DFT results

formula; space group; method; computed band-gap energy [eV]
CaLa5Al3; P63/mcm; DFT-r2SCAN; 0.00